Calculated properties

gas-phase reaction Hf(nPr)4 → Hf(nPr)3 + nPr by PBE0-D3(BJ) → d(Hf-C) to the leaving ligand in the reactant 2.210 angstrom, Σ(Wiberg-Mayer bond orders) to the leaving ligand 0.86, compliance-based force constant of the bond that breaks 183 N/m, atoms-in-molecules (AIM) charge on the leaving ligand in the reactant -0.56 e, unrelaxed electronic dissociation energy 365 kJ mol⁻¹
gas-phase reaction HfCp2Me2 → HfCp2Me + Me by PBE0-D3(BJ) → d(Hf-C) to the leaving ligand in the reactant 2.247 angstrom, Σ(Wiberg-Mayer bond orders) to the leaving ligand 0.82, compliance-based force constant of the bond that breaks 174 N/m, atoms-in-molecules (AIM) charge on the leaving ligand in the reactant -0.57 e, unrelaxed electronic dissociation energy 354 kJ mol⁻¹
gas-phase reaction HfCpMe3 → HfCpMe2 + Me by PBE0-D3(BJ) → d(Hf-C) to the leaving ligand in the reactant 2.213 angstrom, Σ(Wiberg-Mayer bond orders) to the leaving ligand 0.84, compliance-based force constant of the bond that breaks 187 N/m, atoms-in-molecules (AIM) charge on the leaving ligand in the reactant -0.58 e, unrelaxed electronic dissociation energy 384 kJ mol⁻¹
gas-phase reaction Hf(iBu)(OMe)3 → Hf(OMe)3 + iBu by PBE0-D3(BJ) → d(Hf-C) to the leaving ligand in the reactant 2.235 angstrom, Σ(Wiberg-Mayer bond orders) to the leaving ligand 0.81, compliance-based force constant of the bond that breaks 177 N/m, atoms-in-molecules (AIM) charge on the leaving ligand in the reactant -0.56 e, unrelaxed electronic dissociation energy 354 kJ mol⁻¹